## ordered In0.6Ga0.4As0.6Sb0.4(010) in Imm2, film 8.7 angstroms in thickness
LDA results
E_vac − E_VBM: 4.56 eV

## FeLa2O6Pd(11-20) in R-3, film 11.3 angstroms in thickness
HISS results
remark: not the ground state
E_vac − E_VBM: 5.69 eV

## IrAsTe, (010) film, about 12 Å thick, with Se for the outermost Te
optB88-vdW results
E_vac − E_VBM: 5.49 eV

## AgCl6Tl2V, (10-10) surface slab, roughly 12 angstroms thick, using the ordered phase's crystallographic axes, outermost chlorine atoms replaced by bromine
r²SCAN results
E_vac − E_VBM: 5.76 eV

## Al6As5P(100) in C2, film 12.0 angstroms in thickness
r²SCAN+D3(BJ) results
E_vac − E_VBM: 5.69 eV

## Cl2MnO2Sn2, Te atom occupying a Cl lattice site (TeCl) in a sheet, 1 in every 10 substituted
r²SCAN results
remark: not the ground state
E_vac − E_VBM: 5.02 eV

## ordered PbS0.5Se0.25Te0.25(10-10) in R-3m, film 3.7 angstroms in thickness
r²SCAN results
E_vac − E_VBM: 4.58 eV

## AgAlCd2S4(100) in I-42m, film 5.7 angstroms in thickness
PBEsol results
E_vac − E_VBM: 6.15 eV

## HfSeTe in Cm, two-dimensional structure, 2L
HSE06+D3(BJ) results
E_vac − E_VBM: 5.07 eV

## α-Br2Ga(001), film 15.0 angstroms in thickness
r²SCAN results
E_vac − E_VBM: 6.96 eV

## F3Pb(001) in Fm-3m, film 18.0 angstroms in thickness
PBEsol results
E_vac − E_VBM: 8.28 eV

## ordered In0.5Ga0.5As0.5Sb0.5(11-20) in P3m1, film 4.3 angstroms in thickness
PBEsol results
E_vac − E_VBM: 5.22 eV

## MgSb2F8, neutral F vacancy (site 3 of 3) in a sheet, 33-atom cell
r²SCAN results
remark: doubtful
E_vac − E_VBM: 5.02 eV

## Cu2HfS3(100) in P21/m, film 18.1 angstroms in thickness
rev-vdW-DF2 results
E_vac − E_VBM: 5.11 eV

## AgI5Na4(11-20) in R-3m, film 4.5 angstroms in thickness
PBEsol results
E_vac − E_VBM: 5.36 eV

## AlAsFNaO4(010) in C2/c, film 8.5 angstroms in thickness
PBEsol results
E_vac − E_VBM: 4.25 eV

## BrHIY in P63mc, two-dimensional structure, 3L
r²SCAN+rVV10 results
remark: doubtful
E_vac − E_VBM: 5.99 eV

## SrLaAgSTe2 in Cmcm, (010) surface, 21.6 Å film
PBEsol results
E_vac − E_VBM: 3.74 eV

## Sb2Zn(001) in P21/c, film 12.9 angstroms in thickness
LDA results
E_vac − E_VBM: 5.01 eV

## O2Sr(010) in C2/c, film 5.7 angstroms in thickness
r²SCAN results
E_vac − E_VBM: 2.84 eV

## ordered Hf0.5Zr0.5S0.5Se1.5 in Cm, two-dimensional structure, 1 ML
LDA results
E_vac − E_VBM: 5.91 eV

## BiSF in P3m1, sheet, 3 layers
mBEEF results
remark: doubtful
E_vac − E_VBM: 7.48 eV

## Br3Sc in R-3, two-dimensional structure, 1 ML
HSE06+D3 results
E_vac − E_VBM: 8.12 eV

## CsTeTl(11-20) in P3m1, film 14.9 angstroms in thickness
TASK results
E_vac − E_VBM: 2.84 eV